Computed values

| Formula | Symmetry | Method | Result |
|---|---|---|---|
| CdSnZn<sub>2</sub>Te<sub>4</sub> | C2/m | MACE-MPA-0 (machine-learned potential) | B<sub>0</sub> 45 GPa |
| V<sub>3</sub>TeSe<sub>5</sub> | Cm | PBEsol+DMFT | maximum long-time d-shell magnetic moment in the paramagnetic phase 0.604 μB; largest instantaneous d-shell magnetic moment 1.946 μB; quasiparticle mass renormalization 1.451 |
| Al<sub>5</sub>PAs<sub>3</sub>Sb | Imm2 | HSE12s+SOC | calculated electronic band gap 1.50 eV |
| Ta<sub>3</sub>CrAl<sub>2</sub>C<sub>2</sub> | P3m1 | GGA-PBEsol | B<sub>0</sub> 200 GPa |